Computed values

Within r²SCAN+D3(BJ), monoclinic C10H6Ga2F4N4 (space group C2/m) (+3% axial strain in the [001] direction) is found to have a largest F–ligand distance in the first coordination shell of 1.761 Å. Within AM05, WSnO4 (space group P213) (remark: doubtful: it includes the strain energy of another functional's geometry) is found to have a heat of formation of -1.9 eV atom⁻¹. In experiments on WSnO4 (phase not stated), the formation enthalpy is -1163 kJ/mol (298 K). cubic BiRuO3 (space group Pm-3m) was studied in DFT (r2SCAN), where its volume equals 12 Å^3/atom. Within mBEEF, TiNbN (space group P4/nmm) (on the lattice of ZrNbN) is found to have an average DOS within approximately ±0.2 eV of the Fermi level of 0.488 states/eV per atom. Within hybrid DFT (HSE06), tetragonal Na2MnSnTe4 (space group P-4) is found to have a spectral reflectance at 589 nm of 26.79 %, an index of refraction at 589 nm of 2.979, a 589 nm extinction coefficient of 0.666, an index of refraction at 193 nm of 1.827 and a 193 nm extinction coefficient of 1.988. trigonal Ti3VC2P2 (space group P-3m1) (+3.6% strain along [0001], no Poisson relaxation) was studied in r²SCAN-L, where its average DOS within approximately ±0.4 eV of the Fermi level equals 0.483 states/eV per atom. Within DFT (r2SCAN), tetragonal HfZrNb2Ga2 (space group P4/mmm) is found to have a volume of 19 Å^3/atom. Within hybrid DFT (HSE06), trigonal Nb3Si5C8 (space group P3m1) (remark: doubtful: it includes the strain energy of another functional's geometry) is found to have a heat of formation of 0.0 eV atom⁻¹.